[TASK on r²SCAN geometries] Fd-3m Si_(1−x)As_x with x = 1.56% (7.7×10²⁰ substitutional As atoms per cm³), periodically repeated neutral dopants, lattice constants fixed at the undoped r2SCAN values, no SOC (remark: not checked against measurements): number of conduction-band electrons per donor = 1
[LAK on r²SCAN geometries] 4H-SiC:As (P63mc, 1.56% of Si sites, [As] = 7.6×10²⁰ cm⁻³), dopants: neutral and periodic, site: quasi-cubic, neighbors: 4 C, lattice: undoped r2SCAN, site symmetry: 3m, SOC: off (remark: not checked against measurements; another form is close in energy, and other methods may prefer it): number of conduction-band electrons per donor = 1